Calculated properties

## SrCu2In2 in #12
DFT (r2SCAN) results
electrons per atom (filled shells, Cu 3d): 9.8
band centre from the Fermi level (filled shells, Cu 3d): -3.12 eV
electrons per atom (filled shells, In 5s): 1.4
band centre from the Fermi level (filled shells, In 5s): -5.46 eV
electrons per atom (filled shells, In 5p): 2.6
band centre from the Fermi level (filled shells, In 5p): -2.43 eV

## CrVW2O8 in #65
r2SCAN+U results
electrons per atom (filled shells, O 2p): 4.9
band centre from the valence band top (filled shells, O 2p): -4.69 eV

## CsTl(SO4)2 in #147
DFT (r2SCAN) results
electrons per atom (filled shells, Cs 5p): 6.0
band centre from the valence band top (filled shells, Cs 5p): -5.28 eV
electrons per atom (filled shells, Tl 6s): 0.7
band centre from the valence band top (filled shells, Tl 6s): -6.48 eV
electrons per atom (filled shells, Tl 6p): 0.7
band centre from the valence band top (filled shells, Tl 6p): -5.47 eV

## Cs5N2I4 in #10
r2SCAN+rVV10 results
electrons per atom (filled shells, Cs 5p): 6.0
band centre from the valence band top (filled shells, Cs 5p): -10.59 eV
electrons per atom (filled shells, N 2p): 3.4
band centre from the valence band top (filled shells, N 2p): -7.04 eV
electrons per atom (filled shells, I 5p): 5.7
band centre from the valence band top (filled shells, I 5p): -4.05 eV

## FeNi2 in Cmcm
DFT (r2SCAN) results
electrons per atom (filled shells, Fe 3d): 6.6
band centre from the Fermi level (filled shells, Fe 3d): -3.47 eV
electrons per atom (filled shells, Ni 3d): 8.8
band centre from the Fermi level (filled shells, Ni 3d): -2.45 eV

## NaMnPaSe4 in #74
r2SCAN+rVV10 results
electrons per atom (filled shells, Mn 3d): 5.3
band centre from the valence band top (filled shells, Mn 3d): -2.83 eV
electrons per atom (filled shells, Pa 6d): 2.7
electrons per atom (filled shells, Pa 5f): 1.7
band centre from the valence band top (filled shells, Pa 5f): -1.47 eV
electrons per atom (filled shells, Se 4p): 4.6

## Na2TlRhO4 in #10
DFT (r2SCAN) results
electrons per atom (filled shells, O 2p): 5.0
band centre from the valence band top (filled shells, O 2p): -3.52 eV

## BaMnMo2O8 in #148
r2SCAN+U results
electrons per atom (filled shells, Ba 5p): 5.9
band centre from the valence band top (filled shells, Ba 5p): -12.13 eV
electrons per atom (filled shells, Mn 3d): 5.1
band centre from the valence band top (filled shells, Mn 3d): -2.06 eV
electrons per atom (filled shells, Mo 4d): 3.4
band centre from the valence band top (filled shells, Mo 4d): -5.04 eV